DFT results

1. SC16 GaAs, phosphorus incorporated on the arsenic sublattice (P_As), 1 in 16: SCAN+rVV10 (remark: doubtful: it includes the strain energy of another functional's geometry) substitution energy -0.08 eV
2. monoclinic Ba4Te2PS7 (Cm), middle pair: hybrid DFT (HSE06) theoretical widest gap near the Fermi level 2.181 eV, theoretical gap between filled and empty levels 2.181 eV
3. monoclinic Zr3ScY2N6 (C2/m): DFT-PBEsol density of states within about 0.4 eV of the Fermi level 0.248 states/eV per atom, shear modulus (Hill average) 159.9 GPa, Young's modulus (Hill average) 387.7 GPa, Poisson's ratio (Hill average) 0.212, longitudinal speed of sound in a polycrystal 8.225 km/s, transverse speed of sound in a polycrystal 4.972 km/s
4. trigonal Co2YP2 (P-3m1), neutral phosphorus vacancy defect (Vac_P), 30-atom cell: HISS density of states within about 0.4 eV of the Fermi level 0.411 states/eV per atom
5. orthorhombic V2ZrN4 (Cmcm): hybrid DFT (HSE06) formation energy -1.15 eV per atom
6. Ba2Y2O5 (C2/m): DFT (LDA) (remark: doubtful: it includes the strain energy of another functional's geometry) formation energy -3.41 eV per atom
7. rhombohedral TiHfN2 (11-20) (R-3m), 9.3 Å film: hybrid DFT (HSE06) density of states within about 0.2 eV of the Fermi level 0.311 states/eV per atom
8. Mg4NiAu2 (R-3m), (10-10) surface, 5.2 Å film: hybrid DFT (HSE06) theoretical band gap 0.00 eV
9. trigonal SnPb2STe2 (11-20) (P3m1), 11.0 Å film: DFT-PBEsol theoretical smallest direct gap 0.745 eV
10. TaNb2MoCo12 (I4mm), neutral Mo-on-Co antisite (site 3 of 4), 32-atom cell, from the pure elements: hybrid DFT (HSE06) (remark: doubtful: it includes the strain energy of another functional's geometry) formation energy 0.69 eV
11. GaAlAsSb (Pmm2), (100) surface, 6.3 Å film: HISS (remark: doubtful: it includes the strain energy of another functional's geometry) surface energy 0.78 J/m²
12. CaIrNiP2 (I-4m2), (100) surface, 7.9 Å film: optB88-vdW density of states within about 0.2 eV of the Fermi level 0.461 states/eV per atom
13. monoclinic Al5Ga3As7Sb (Cm), silicon incorporated on the gallium sublattice (Si_Ga) (site 2 of 3), 1 in 6: hybrid DFT (HSE06) theoretical widest gap near the Fermi level 1.396 eV, theoretical gap between filled and empty levels 0.000 eV
14. L10 NiFe (110) (P4/mmm), 7.0 Å film: DFT-PBEsol net magnetic moment 1.67 μB per atom
15. tetragonal CuTiHf (001) (P4/nmm), 10.6 Å film: optB88-vdW work function 4.21 eV
16. monoclinic AlGaSb2 (Cm): DFT (LDA) hole mass (harmonic mean over directions) 0.085 m_e
17. triclinic Mo13Ta2 (P-1), neutral tantalum-on-molybdenum antisite defect (Ta_Mo) (site 1 of 7), 30-atom cell: DFT-PBEsol density of states within about 0.4 eV of the Fermi level 0.543 states/eV per atom
18. NiFe2Te2, gallium incorporated on the iron sublattice (Ga_Fe) in a sheet, 1 in 8: DFT (LDA) (remark: doubtful: it includes the strain energy of another functional's geometry) substitution energy 0.22 eV
19. rhombohedral NiBa3O4 (R-3c), selenium incorporated on the oxygen sublattice (Se_O) (next to 6 Ba), 1 in 16: DFT-PBEsol net spin moment of the cell 8 μB, largest spin moment on one atom 1.248 μB
20. triclinic Ga7AlIn4P6As6 (P1): DFT (r2SCAN) volume 23.3 Å³ per atom
21. monoclinic TiHfSi2O8 (Pm): hybrid DFT (HSE06) theoretical widest gap near the Fermi level 3.573 eV, theoretical gap between filled and empty levels 3.573 eV
22. rock-salt InAs (Fm-3m), Cu substituting for In, 1 in 16: optPBE-vdW density of states within about 0.4 eV of the Fermi level 0.584 states/eV per atom
23. orthorhombic PdV4 (Fmmm): vdW-DF theoretical band gap 0.00 eV
24. monoclinic AuFeSb4 (010) (P21/c), 12.8 Å film: DFT (LDA) net magnetic moment 0.05 μB per atom